Calculated properties

At the r²SCAN level, Ni₉Co₃Fe₂Mn₂ (space group Pmm2, #25) shows an energy of formation of -0.13 eV/atom.
According to HSE06, MoTa₅(110) surface (space group P4/mmm, #123) (slab thickness = 6.9 Å) has a work function of 4.86 eV.
According to PBEsol+DMFT, a (001) thin film of AlNi₄ (about 7 Å thick, with gallium in place of the outermost aluminum) has a largest lasting moment of a d shell in the paramagnet of 0.320 μB, a largest instantaneous moment of a d shell of 1.008 μB and a mass enhancement of the quasiparticles of 2.084.
According to HSE06, v_V⁰ (site 3 of 7) in Mo₃V₁₃ (space group Amm2, #38) (supercell size: 32 atoms, chemical potential limit: Mo-rich) (remark: doubtful: it includes the strain energy of another functional's geometry) has a defect formation energy of 2.98 eV.